Within PBEsol on HSE06 geometries, the point defect Feᵢ in Si (silicon) (charge 0, spin 1, about Td symmetry, nucleus: Si with 4 Si at 2.36 Å, 6.09 Å from the atom with the most spin, mean of 24 alike) (remark: the isotropic part lacks core polarization) is found to have an isotropic hyperfine constant a(²⁹Si) of 0.35 MHz and a ²⁹Si anisotropic HFCC A_aniso (A∥ = A_iso + 2A_aniso) of -0.27 MHz.